DFT results

We ran r2SCAN on an O atom (bonded to 1 In, 1 Ga and 2 Zn at 1.86 to 2.18 Å) in amorphous InGaZnO$_{4}$ with a low mass density of 5.53 g cm⁻³ (sample 6, generated by quenching, no defect introduced) (remark: such values missed their lab check; a learned potential made the glass) and found that its ¹⁷O quadrupole coupling constant (C_Q) is -2.56 MHz and its EFG asymmetry parameter η is 0.16.